Computed values

R3m γ-InSe with 3.12% Br_Se (Br concentration 5.3×10²⁰ cm⁻³), layered bulk crystal, neutral dopants repeated periodically, site touching 3 In in the upper half of its layer along z, lattice constants of the undoped crystal (r2SCAN+rVV10), site symmetry 3m, SOC excluded by TASK on r²SCAN+rVV10 geometries (remark: not checked against measurements; another form is close in energy, and other methods may prefer it) => impurity scattering potential for electrons (rms matrix element times cell volume) at q = 0.94 Å⁻¹ and 0.76 eV from the conduction band edge 37 eV Å³
bulk GaAs (F-43m) in which 3.12% of the arsenic sites are occupied by phosphorus (impurity density 6.9×10²⁰ cm⁻³), periodic neutral impurities, r2SCAN lattice of the undoped host, spin-orbit coupling neglected by LAK on r²SCAN geometries (remark: not checked against measurements) => impurity scattering potential for electrons (rms matrix element times cell volume) at q = 0.96 Å⁻¹ and 0.42 eV from the conduction band edge 12 eV Å³
bulk InP (F-43m) in which 3.12% of the indium sites are occupied by yttrium (impurity density 6.1×10²⁰ cm⁻³), neutral dopant repeated periodically, cell clamped at the dopant-free r2SCAN+rVV10 lattice, SO coupling ignored by HSE06 on r²SCAN geometries (remark: not checked against measurements) => impurity scattering potential for electrons (rms matrix element times cell volume) at q = 0.93 Å⁻¹ and 0.90 eV from the conduction band edge 88 eV Å³
V-substituted 4H-SiC (P63mc, 2.78% of C atoms replaced, dopant density 1.3×10²¹ cm⁻³), q = 0 dopants repeated periodically, hexagonal site bonded to 4 Si, r2SCAN lattice constants of the undoped host, Cₛ site symmetry, spin-orbit omitted by LAK on r²SCAN geometries (remark: not checked against measurements; another form is close in energy, and other methods may prefer it) => impurity scattering potential for electrons (rms matrix element times cell volume) at q = 0.79 Å⁻¹ and 0.40 eV from the conduction band edge 120 eV Å³
GaN (hexagonal, P63mc) with 6.25% Hf occupancy on the Ga site (2.7×10²¹ cm⁻³), periodic neutral impurities, r2SCAN lattice of the undoped host, spin-orbit coupling neglected by TASK on r²SCAN geometries (remark: not checked against measurements) => impurity scattering potential for electrons (rms matrix element times cell volume) at q = 0.61 Å⁻¹ and 1.21 eV from the conduction band edge 32 eV Å³
F-43m ZnTe with [I_Te] = 1.1×10²¹ cm⁻³ (6.25% of Te sites), neutral dopant repeated periodically, cell clamped at the dopant-free r2SCAN+rVV10 lattice, SO coupling ignored by HSE06 on r²SCAN geometries (remark: not checked against measurements) => impurity scattering potential for electrons (rms matrix element times cell volume) at q = 1.03 Å⁻¹ and 0.39 eV from the conduction band edge 32 eV Å³